Simulation summary

1. reaction Al(Me-amd)(CH3)2* → Al(Me-amd)(CH3)* + CH3* on Ru(10-11), Me-amd: N,N'-dimethylacetamidinate: harmonic transition-state theory on r2SCAN+rVV10//rev-vdW-DF2 (remark: the same calculation in rev-vdW-DF2 missed its lab check on barriers; the saddle is mainly another motion than the bond's breaking) base-10 logarithm of the forward reaction rate constant in s⁻¹ at 200 °C 11.6, base-10 logarithm of the forward reaction rate constant in s⁻¹ at 300 °C 11.8, base-10 logarithm of the forward reaction rate constant in s⁻¹ at 400 °C 11.9, log10 of the reverse reaction rate per site in s⁻¹ at unit coverages and 300 °C 3.2, log10 γ at 300 °C, γ = reaction probability per gas-surface collision 0.0
2. gaseous Sn(O)H, name: hydridooxotin: ωB97M-V without VV10//ωB97X-D3(BJ) (remark: not checked against measurements) isotropic static electronic polarizability 7.58 Å^3
3. CoSi2 (Fm-3m), Ag migration by the vacancy mechanism, on Co's site, paired with a vacancy of Co: DFT (r2SCAN) Bader charge on Ag at the saddle point -0.73 e, m_Ag at the TS 0.0 μ_B, defect relaxation volume in the saddle-point configuration 12.3 Å^3, nearest silver-silicon distance at the transition state 2.46 Å, nearest silver-cobalt distance at the transition state 2.74 Å
4. clean W(110) surface, reaction AlMe2(OiPr) → AlMe(OiPr)* + Me* (AlMe2(OiPr) = isopropoxodimethylaluminium) at a full inhibitor layer of acetic acid (bound by AcOH → C2H3O2* + ½ H2; 7.4 per nm²), less one molecule per cell,, in-plane cell area 1.48 nm², pressure of the gas 10 Pa: transition-state theory on r2SCAN+rVV10 (remark: not checked against measurements; from a constrained structure, not a true saddle; the inhibitors move aside, over an unknown barrier; with estimated vibrations) log10 of the net rate per site in s⁻¹ at 150 °C, for this reaction in the absence of competing ones -12.6, log10 of the net rate per site in s⁻¹ at 250 °C, for this reaction in the absence of competing ones -10.8, log10 of the net rate per site in s⁻¹ at 350 °C, for this reaction in the absence of competing ones -9.5
5. monolayer MoS2, after replacing 8.6 S per nm² by Cl, reaction S(surface) + HCl(g) + 1/2 H2(g) → Cl(surface) + H2S(g), 1.40 nm² cell: RPBE//r2SCAN+rVV10 (remark: not checked against measurements; a rebuilt layer, which a real surface needn't reach) integral reaction energy at this coverage, averaged from zero coverage 1.35 eV, average reaction energy from 5.7 per nm² to this coverage 0.71 eV
6. an O vacancy holding one H in amorphous In-Ga-Zn oxide (In:Ga:Zn = 10:1:1), charge +1, with H bonded to In at 1.95 Å, In at 2.02 Å, and 2.72 Å from the nearest O: DFT (r2SCAN) (remark: a learned potential made the glass; this method's wavenumbers just missed their lab check) ω$_{max}$ of H (harmonic) 1242 cm^-1, Bader charge on H -0.49 e
7. layer of atomic O on the Rh(111) surface, 10.6 O atoms per nm²: RPBE on rescaled rev-vdW-DF2 geometries (remark: the same calculation in rev-vdW-DF2 missed its lab check on pure metals) mean adsorption energy per O atom (O taken from gaseous H2O minus H2, negative if exothermic) 1.05 eV
8. amorphous In-Ga-Zn oxide (In:Ga:Zn = 1:3:6), O atom (bonded to 1 In, 1 Ga and 1 Zn at 1.80 to 2.11 Å), defect-free, quenched sample 1: HSE06 on r2SCAN geometries (remark: such values missed their lab check; a learned potential made the glass) NQCC C_Q for ¹⁷O 5.95 MHz
9. a free-standing (100) film of 7 cation layers cut from tetragonal (P42/nmc) HfO2, indexed on a 3.6 × 3.6 × 5.2 Å cell, bare: one-shot HSE06 on r2SCAN+rVV10 orbitals and geometries (remark: not checked against measurements) surface energy per unit area (mean of both faces) 1.44 J/m², energy with respect to the bulk monoclinic (P21/c) phase 628.4 meV per cation, energy of the uncleaved crystal above the bulk monoclinic phase (space group P21/c) 155.5 meV per cation
10. pristine (110) surface of NiAl, tetrakis(dimethylamido)hafnium adsorbed, slab cell with a surface area of 0.92 nm²: RPBE//r2SCAN+rVV10 (remark: not checked against measurements; crowded by its periodic images) adsorption energy for molecular (undissociated) adsorption, negative if favorable 0.51 eV
11. surface reaction Me-amd(ads) + HCOOH(ads) → HMe-amd(ads) + HCOO(ads) on Cu(111), HMe-amd: N,N'-dimethylacetamidine, Me-amd: N,N'-dimethylacetamidinate: optB88-vdW//rev-vdW-DF2 (remark: not checked against measurements) reaction energy E$_{rxn}$, non-interacting separate adsorbates -0.43 eV
12. amorphous InGaZnO4 of low density (4.75 g/cm³), Ga atom (neighbours O at 1.76, 1.84, 1.86 and 1.89 Å; nearest metal Ga at 2.81 Å), defect-free, quenched sample 5: DFT (r2SCAN) (remark: not checked against measurements; a learned potential made the glass) initial-state chemical shift of the Ga 1s binding energy from its mean in the defect-free film -0.24 eV